Computed values

The band of the C-H stretch of CH bonded to two C and Hf (mixed with the O-H stretch of hydrogen-bonded OH bonded to Si; 11 modes per cell) at the reacting site after the step O-Hf(C5H5)2Cl* + H2O → O-Hf(C5H5)2(OH)* + HCl (earlier: HfCp2Cl2 binds at O-H and loses Cl as HCl) on α-cristobalite SiO2(101) with 4.9 single silanols per nm² (1.6 nm² cell) was studied in rev-vdW-DF2 (remark: not checked against measurements; the product may have lower forms), where its infrared intensity (per cell, field normal to the surface) equals 240 km/mol.
The band of the antisymmetric stretch of H bonded to Ru and Si (mixed with the bend of SiH bonded to three Ru; symmetric stretch of H bonded to Ru and Si; one mode per cell) at the reacting site before the step SiH3* → SiH2* + H* (earlier: SiH4 dissociates at its bond to H) on clean Ru(0001) (lateral cell size 1.0 nm²) was studied in DFT-PBEsol (remark: not checked against measurements; other bonds also changed, which the equation doesn't show), where its infrared intensity (per cell, field normal to the surface) equals 3.6 km/mol.
The band of the Si-N stretch of NH2 bonded to Si (2 modes per cell) at the reacting site after the step N-H* + Hf(NMe2)4 → N-Hf(NMe2)3* + HNMe2 on amorphous Si3N4 slab bearing 4.3 NH2 and 4.3 NH per square nanometer of surface (lateral cell size 1.2 nm²) was studied in DFT-PBEsol (remark: not checked against measurements; one small patch, and a learned potential made the glass; the product may have lower forms; rough, from few k-points), where its infrared intensity (per cell, summed over both in-plane directions) equals 47 km/mol.
The band of the bend of SiH bonded to Ge and two Si (2 modes per cell) beside the reacting site before the step SiH4(g) → SiH3* + H* (at two bonded surface atoms (bare Ge and bare Ge)) on otherwise H-covered Si(110) (1.3 nm² cell) was studied in rev-vdW-DF2 (remark: not checked against measurements), where its infrared intensity (per cell, field normal to the surface) equals 1.3 km/mol.
The band of the Ga-O stretch of OH bonded to Ga and W (mixed with the antisymmetric W-F stretch of F bonded to W; Ga-F stretch of F bonded to Ga and W; one mode per cell) at the reacting site before the step O-WF5* + H2O → O-WF4(OH)* + HF (earlier: WF6 binds at O-H and loses F as HF) on InGaZnO4 (amorphous, surface OH: 6.9 nm⁻²) (lateral cell size 1.2 nm²) was studied in rev-vdW-DF2 (remark: not checked against measurements; one small patch, and a learned potential made the glass), where its infrared intensity (per cell, field normal to the surface) equals 5.1 km/mol.
The band of the S-H stretch of SH bonded to Ge (one mode per cell) on (2×1)-reconstructed Ge(100) surface with each dimer capped by one SH and one H and all SH on the same side of the row (lateral cell size 1.3 nm²) was studied in DFT-PBEsol (remark: not checked against measurements), where its infrared intensity (per cell, field normal to the surface) equals 0.0 km/mol.
Within DFT-PBEsol, the band of the twist of NH2 bonded to two Hf (mixed with the wag of NH2 bonded to two Hf; one mode per cell) at the reacting site after the step N-H* + HfCl4 → N-HfCl3* + HCl on monoclinic HfO2(001) after amination, bearing bridging NH2 at 3.8 nm⁻² and bridging OH at 3.8 nm⁻² (lateral cell size 1.1 nm²) (remark: not checked against measurements; the product may have lower forms) is found to have an infrared intensity (per cell, field normal to the surface) of 2.2 km/mol.
The band of the C-C stretch of CH3 bonded to C (mixed with the bend of CH bonded to two C and Ru; one mode per cell) at the reacting site after the step Ru(EtCp)2 → C14H17Ru* + H* (Ru(EtCp)2 dissociates at a C-H bond of an ethyl's CH3) on bare Ir(111) (1.0 nm² cell) was studied in DFT-PBEsol (remark: not checked against measurements; the product may have lower forms), where its infrared intensity (per cell, field normal to the surface) equals 0.0 km/mol.